DFT results

| crystal | symmetry | theory | formation energy per atom [eV/atom] |
|---|---|---|---|
| Ba2TiPbO6 | Fm-3m | rSCAN | -2.71 |
| LiScBr4 | P2/m | PET-OMAD-S+D3(BJ) (machine-learned potential) | -1.92 |
| monoclinic Al<sub>5</sub>Nb<sub>3</sub>As | C2, no. 5 | PET-OMat-S (machine-learned potential) | -0.31 |
| rhombohedral ZnCaBr<sub>2</sub> | R-3m, no. 166 | PBEsol | -1.29 |